Calculated properties

Q: What does DFT-PBEsol give for HfNb3Ru2 [P4/mmm]?
A: The average volume per atom is 16.7 A^3/atom.

Q: What does DFT-r2SCAN give for Al4PAs2Sb [I-42m] (+3% [100] uniaxial strain, lateral dimensions fixed)?
A: The calculated Eg^dir is 1.454 eV.

Q: What does PET-MAD-S 1.6 (machine-learned potential) give for Zr2AgIn [Pmm2]?
A: The average volume per atom is 20.8 A^3/atom.

Task: estimate the DFT-r2SCAN result for La2PtTe [R-3m].
Answer: average DOS within approximately ±0.2 eV of the Fermi level 0.566 states/eV per atom and avg. Fermi velocity vF 2.939 10⁵ m/s

Task: estimate the SevenNet-l3i5 (machine-learned potential) result for MgLaCo2P2 [P-3m1].
Answer: ΔHf -0.83 eV per atom

Task: estimate the DFT (LDA) result for NbRuAl2 [P4/mmm].
Answer: average volume per atom 14.5 A^3/atom

Q: What does HSE12s+SOC give for La3FeBi [R3m] (-2% (0001) biaxial strain)?
A: The calculated energy gap is 0.00 eV.

Q: What does DFT-r2SCAN give for SrAl2C2 [P-3m1] (+0.5% biaxial strain in the (0001) plane)?
A: The average volume per atom is 14.2 A^3/atom.

Task: estimate the DFT-r2SCAN result for Au2CdI4 [I-42m].
Answer: average volume per atom 37.0 A^3/atom

Q: What does DFT-PBEsol give for WMoIrRh [Pmmm]?
A: The VRH Poisson's ratio is 0.264, the polycrystalline longitudinal sound velocity is 5.930 km s⁻¹, the isotropic aggregate VS is 3.358 km s⁻¹ and the elastic Debye temperature θD is 456.1 K.

Q: What does DFT-PBEsol give for Lu2S2Te [P-3m1]?
A: The compression modulus is 70 GPa.

Q: What does RPA@r2SCAN give for wurtzite BeO [P63mc]?
A: The E − EZB is -6.33 meV atom⁻¹.

Task: estimate the rVV10 result for NaGaAs [C2/m].
Answer: calculated energy gap 0.00 eV

Q: What does PET-OMat-S (machine-learned potential) give for Ni3Zn3Ga [R-3m]?
A: The compression modulus is 126 GPa.

Task: estimate the MACE-MPA-0 (machine-learned potential) result for MoPd3Zn2 [P4/mmm].
Answer: wavenumber of the lowest-lying optical phonon at the Brillouin zone centre (negative if imaginary) 75.83 cm⁻¹

Q: What does GW (G0W0@HSE06) give for MgHg2Te3 [Imm2] (6 GPa)?
A: The calculated Eg^dir is 1.660 eV.